Calculated properties

formula, symmetry, case, functional, result
Ta-W-Cu compound TaWCu2, Pm, -, DFT-r2SCAN, formation energy 0.20 eV per atom
Cd5STe4, R3m, +1.6% uniaxial strain along [1-100], DFT-PBEsol, "energy relative to the unstrained cell 1.044 meV/atom; uniaxial stress, positive in tension 0.657 GPa"